DFT results

Cs2AuBiBr6 (space group P4/mmm)
functional: DFT (PBEsol)
lattice constant a: 5.587 Å
lattice constant c: 11.47 Å
density: 5.341 g/cm³
mean distance to the nearest neighbour: 2.984 Å

GeSi₂N₄ (space group P2₁/m), -1.6% biaxial strain in the (001) plane
functional: DFT (PBE)
lattice constant a: 7.665 Å
lattice constant b: 2.935 Å
lattice constant c: 7.859 Å
density: 3.970 g/cm³
mean distance to the nearest neighbour: 1.749 Å
shortest distance from N to its first shell of neighbours: 1.732 Å